DFT results

Crystal & Space group & Case & Method & Remark & Result \\
\hline
adlayer of Cp on Ni/Si-terminated NiSi(010) (axes b < a < c) & - & supercell area of 1.16 nm² & rev-vdW-DF2 & - & work function of the adsorbate-covered surface at 0.9 per nm² 4.35 eV; mean Bader charge per adsorbate at 0.9 per nm² -1.74 e; work function of the adsorbate-covered surface at 1.7 per nm² 3.83 eV; mean Bader charge per adsorbate at 1.7 per nm² -1.57 e; work function of the adsorbate-covered surface at 2.6 per nm² 3.64 eV; mean Bader charge per adsorbate at 2.6 per nm² -1.49 e \\
iridium (111) surface with adsorbed Al(CH$_{3}$) & - & supercell area of 1.03 nm² & rev-vdW-DF2 & at best metastable in rev-vdW-DF2; a forced packing, past saturation & work function of the adsorbate-covered surface at 12.6 per nm² 3.52 eV; mean Bader charge per adsorbate at 12.6 per nm² 1.27 e \\
acac overlayer on the (111) face of copper & - & 0.9 nm² cell, acac: acetylacetonate & rev-vdW-DF2 & - & work function of the adsorbate-covered surface at 4.4 per nm² 3.51 eV; mean Bader charge per adsorbate at 4.4 per nm² -0.68 e; work function of the adsorbate-covered surface at 5.5 per nm² 4.73 eV; mean Bader charge per adsorbate at 5.5 per nm² -0.59 e \\
pseudomorphic cobalt on platinum (111) & - & 3 ML film & r2SCAN+rVV10 & the slab's magnetism may be an artefact & work function Φ 4.33 eV; nearest-neighbour distance between first-layer atoms and substrate Pt atoms 2.60 Å; net atomic charge from Bader analysis, per first-layer atom 0.27 e; magnitude of the Hirshfeld spin moment per top-layer atom 2.01 μ_B; E$_{d}$ − E$_{F}$ of the surface layer -1.77 eV \\
pseudomorphic zinc on ruthenium (0001) & - & 2 ML film & r2SCAN+rVV10 & - & work function Φ 4.61 eV; nearest-neighbour distance between first-layer atoms and substrate Ru atoms 2.66 Å; net atomic charge from Bader analysis, per first-layer atom 0.10 e; magnitude of the Hirshfeld spin moment per top-layer atom 0.00 μ_B \\
pseudomorphic osmium on palladium (111) & - & 1 ML film & r2SCAN+rVV10 & the program warned about an electronic state; the slab's magnetism may be an artefact & work function Φ 5.73 eV; nearest-neighbour distance between first-layer atoms and substrate Pd atoms 2.66 Å; net atomic charge from Bader analysis, per first-layer atom 0.03 e; magnitude of the Hirshfeld spin moment per top-layer atom 0.03 μ_B; E$_{d}$ − E$_{F}$ of the surface layer -1.58 eV \\
MoSi$_{2}$ & I4/mmm, no. 139 & free-standing (001) slab, 0.78 nm thick,, 6 atomic layers thick, terminated on each side by Si 1.29 Å above the next Mo plane before relaxation, ordered top-side O adsorption at 9.7×10¹⁴ atoms/cm² & RPBE on rescaled r2SCAN geometries & this method missed its lab check on elements' work functions; partly reconstructed from the ideal cut & average work function of the top and bottom surfaces 4.71 eV \\
SiH adlayer on the Si-terminated NbSi$_{2}$(10$\bar{1}$2) surface & - & supercell area of 1.53 nm² & rev-vdW-DF2 & the surface itself rearranges & work function of the adsorbate-covered surface at 11.7 per nm² 4.50 eV; mean Bader charge per adsorbate at 11.7 per nm² -0.08 e; work function of the adsorbate-covered surface at 13.7 per nm² 4.36 eV; mean Bader charge per adsorbate at 13.7 per nm² -0.09 e; work function of the adsorbate-covered surface at 14.3 per nm² 4.37 eV; mean Bader charge per adsorbate at 14.3 per nm² -0.09 e \\
H/RuAl(110) with 4.0 H atoms nm⁻² adsorbed on the originally clean surface & - & 1.00 nm² supercell & RPBE//r2SCAN+rVV10 & r2SCAN+rVV10 missed its lab check on level shifts; r2SCAN+rVV10's magnetism here may be an artefact & work function Φ 4.60 eV; Δφ vs. the unmodified surface 0.01 eV \\
pseudomorphic vanadium on molybdenum (110) & - & 3 ML film & r2SCAN+rVV10 & - & work function Φ 3.74 eV; nearest-neighbour distance between first-layer atoms and substrate Mo atoms 2.60 Å; net atomic charge from Bader analysis, per first-layer atom 0.29 e; magnitude of the Hirshfeld spin moment per top-layer atom 2.04 μ_B; E$_{d}$ − E$_{F}$ of the surface layer 0.66 eV \\
clean Ru(0001) surface & - & 0.76 nm² supercell & r2SCAN+rVV10 & - & work function Φ 5.08 eV \\
an adlayer of RhCp on Rh(211) & - & 1.07 nm² cell & rev-vdW-DF2 & - & work function of the adsorbate-covered surface at 3.7 per nm² 3.72 eV; mean Bader charge per adsorbate at 3.7 per nm² -0.03 e \\
CoSi2 & Fm-3m & free-standing 0.42 nm diameter [100] nanowire, 6 atoms per repeat, as Co2Si4 & DFT-r2SCAN & this method missed its lab check on elements' work functions; magnetic here, unlike the bulk, perhaps spuriously & work function 4.45 eV \\
clean (100)-oriented TiN surface & - & full inhibitor layer of (dimethylamino)trimethylsilane (bound by SiMe3(NMe2) → SiC5H14N* + ½ H2), surface cell area 1.78 nm², 2.2 molecules nm⁻² & r2SCAN+rVV10 & its electronic state is in doubt; this layer may not form & work function Φ 2.71 eV \\
AlIr & Pm$\bar{3}$m, no. 221 & free-standing (110) slab, 1.06 nm thick,, number of atomic layers N = 5 & RPBE on rescaled r2SCAN geometries & this method missed its lab check on elements' work functions & work function 4.91 eV \\
an adlayer of atomic O on Co(0001) & - & 0.85 nm² cell & rev-vdW-DF2 & - & work function of the adsorbate-covered surface at 1.2 per nm² 5.33 eV; mean Bader charge per adsorbate at 1.2 per nm² -0.93 e; work function of the adsorbate-covered surface at 4.7 per nm² 5.73 eV; mean Bader charge per adsorbate at 4.7 per nm² -0.91 e; work function of the adsorbate-covered surface at 7.1 per nm² 6.18 eV; mean Bader charge per adsorbate at 7.1 per nm² -0.88 e \\
Br/Al(111) with 3.6 Br atoms nm⁻² adsorbed on the originally clean surface & - & 0.83 nm² supercell & r2SCAN+rVV10 & this method missed its lab check on level shifts & work function Φ 4.99 eV; Δφ vs. the unmodified surface 0.80 eV \\
CH$_{3}$O/Al$_{3}$Sc(111), Al/Sc-terminated surface & - & supercell area of 1.16 nm² & rev-vdW-DF2 & - & work function of the adsorbate-covered surface at 6.9 per nm² 2.38 eV; mean Bader charge per adsorbate at 6.9 per nm² -0.92 e; work function of the adsorbate-covered surface at 8.6 per nm² 2.27 eV; mean Bader charge per adsorbate at 8.6 per nm² -0.90 e; work function of the adsorbate-covered surface at 10.3 per nm² 2.06 eV; mean Bader charge per adsorbate at 10.3 per nm² -0.89 e \\
Os & P6$_{3}$/mmc, no. 194 & free-standing (0001) slab, 1.08 nm thick,, number of atomic layers N = 5 & RPBE on rescaled r2SCAN geometries & this method missed its lab check on elements' work functions & work function 5.10 eV \\
Si-terminated (210) surface of TiSi (indexed with b < c < a) with a layer of adsorbed Br atoms & - & supercell area of 0.97 nm² & rev-vdW-DF2 & at best metastable in rev-vdW-DF2; may be far too high, as forms that rebuild the surface were set aside & work function of the adsorbate-covered surface at 12.3 per nm² 5.78 eV; mean Bader charge per adsorbate at 12.3 per nm² -0.39 e \\
NO adlayer on the Al-terminated Al$_{3}$Ta(110) surface & - & supercell area of 1.4 nm² & rev-vdW-DF2 & - & work function of the adsorbate-covered surface at 0.7 per nm² 4.36 eV \\
Ti adatom overlayer on Si-terminated TiSi$_{2}$(111) (C54 phase) & - & supercell area of 1.36 nm² & rev-vdW-DF2 & lies above a mixture of thinner and denser layers in rev-vdW-DF2; the program warned about an electronic state & work function of the adsorbate-covered surface at 4.4 per nm² 3.59 eV; mean Bader charge per adsorbate at 4.4 per nm² 0.93 e \\
pseudomorphic Mo on Pd(100) & - & 3 monolayers & r2SCAN+rVV10 & the slab's magnetism may be an artefact & work function Φ 4.55 eV; nearest-neighbour distance between first-layer atoms and substrate Pd atoms 2.71 Å; net atomic charge from Bader analysis, per first-layer atom 0.36 e; magnitude of the Hirshfeld spin moment per top-layer atom 0.01 μ_B; E$_{d}$ − E$_{F}$ of the surface layer -0.17 eV \\
an adlayer of dmap on Ni-terminated δ-Ni2Si(100) (axes b < a < c) & - & 1.05 nm² cell, dmap: 1-dimethylamino-2-propoxide & rev-vdW-DF2 & a forced packing, past saturation & work function of the adsorbate-covered surface at 4.8 per nm² 3.71 eV; mean Bader charge per adsorbate at 4.8 per nm² -0.66 e \\
one Ir atom on free-standing graphene with a divacancy whose 4 rim atoms each carry one H & - & where it lands, in a periodic sheet of 74 atoms & r2SCAN+rVV10 & - & work function on the side with the atom 4.63 eV \\
pseudomorphic Nb/WC(0001) with a clean, W-terminated substrate & - & 1 ML film & r2SCAN+rVV10 & - & work function Φ 4.78 eV; nearest-neighbour distance between first-layer atoms and substrate W atoms 2.76 Å; net atomic charge from Bader analysis, per first-layer atom 0.16 e; magnitude of the Hirshfeld spin moment per top-layer atom 0.00 μ_B; E$_{d}$ − E$_{F}$ of the surface layer 0.77 eV \\
tungsten (110) surface with adsorbed SiH & - & supercell area of 1.14 nm² & rev-vdW-DF2 & - & work function of the adsorbate-covered surface at 0.9 per nm² 4.99 eV; mean Bader charge per adsorbate at 0.9 per nm² -0.29 e; work function of the adsorbate-covered surface at 2.6 per nm² 4.92 eV; mean Bader charge per adsorbate at 2.6 per nm² -0.25 e; work function of the adsorbate-covered surface at 5.3 per nm² 4.81 eV; mean Bader charge per adsorbate at 5.3 per nm² -0.22 e \\
Mo & Im$\bar{3}$m, no. 229 & free-standing (100) slab, 1.1 nm thick,, 7 layers of atoms, upper face decorated with ordered chlorine adatoms at an areal density of 10.1 nm⁻² & PBEsol on rescaled r2SCAN geometries & this method missed its lab check on elements' work functions & average work function of the top and bottom surfaces 4.43 eV \\
one Au atom on a free-standing graphene monolayer with a divacancy and 4 substitutional N at its rim & - & adatom at its adsorption site, supercell with 70 sheet atoms & r2SCAN+rVV10 & - & work function on the side with the atom 3.60 eV \\
Pt & Fm$\bar{3}$m, no. 225 & free-standing (111) slab, 1.36 nm thick,, number of atomic layers N = 6 & RPBE on rescaled PBEsol geometries & this method missed its lab check on elements' work functions & work function 5.56 eV \\